DFT results

compound & space group & case & method & mean atomic volume [Å³ per atom] \\
\hline
AlGa₄As₅ & I-4 & under biaxial strain of +0.5% in the (001) plane & DFT-LDA & 22 \\